Simulation summary

Ti₂Cs₃Br₉ (No. 36) by r2SCAN+U+rVV10 shifted to the HSE06 gap -> refractive index at 589 nm (along a) 1.97, refractive index at 589 nm (along b) 1.94, refractive index at 589 nm (along c) 1.98
Zn₆Au₂Ag (No. 12) by DFT-r2SCAN -> volume 16 Å³ per atom
RbCuBr2F (P21/m) by r2SCAN+rVV10 -> distance to the next valence band of its spin 0.18 eV
Hg₂Cs₃Cl₇ (No. 139) by r2SCAN+rVV10 -> mean electron effective mass 0.45 electron masses
BaRb₂H₄ (No. 122) by DFT-HSE06 -> computed band gap 3.8 eV
Ni₃Ca₂Sr₂C₅ (No. 12) by DFT-r2SCAN (remark: metallic, and in good metals electrons carry most of the heat) -> bulk over shear modulus 2.46, longitudinal sound speed 5.49 km/s, transverse sound speed 2.82 km/s, mean sound speed 3.15 km/s, Debye temperature 369 K, minimum lattice thermal conductivity 0.95 W/(m K)
Zr3Cu6Ga5 (Immm) by DFT-r2SCAN -> interband ε2 (0.5 eV) 71, interband ε2 (0.75 eV) 48, interband ε2 (1 eV) 36, interband ε2 (1.25 eV) 32, interband ε2 (1.5 eV) 22, interband ε2 (2 eV) 19
PdRuLiSi (No. 216) by DFT-r2SCAN -> electrons per atom (filled shells, Ru 4d) 7.7, band centre from the Fermi level (filled shells, Ru 4d) -2.11 eV, electrons per atom (filled shells, Pd 4d) 9.3, band centre from the Fermi level (filled shells, Pd 4d) -3.95 eV, electrons per atom (filled shells, Si 3p) 2.8, band centre from the Fermi level (filled shells, Si 3p) -4.19 eV
TiPbLi₂O₄ (No. 31) by DFT-r2SCAN -> distance to the next valence band 0.00 eV
BeCaCl₄ (No. 141) by DFT-r2SCAN -> electron density of states mass 11 m_e, effective density of conduction states at 300 K 8.6e+20 per cm³, distance to the next conduction band 0.00 eV, hole mass 3.0 m_e, hole density of states mass 4.4 m_e, effective density of valence states at 300 K 2.3e+20 per cm³
Mg₃La₅ (No. 123) by DFT-r2SCAN -> colour CIELAB (L*) 84, colour CIELAB (a*) -1, colour CIELAB (b*) 3, colour CIELAB (C*) 3
SnAcCa₂N (No. 123) by r2SCAN+rVV10 -> electrons per atom (filled shells, Sn 5p) 3.6, band centre from the Fermi level (filled shells, Sn 5p) -1.51 eV, electrons per atom (filled shells, N 2p) 4.4, band centre from the Fermi level (filled shells, N 2p) -2.45 eV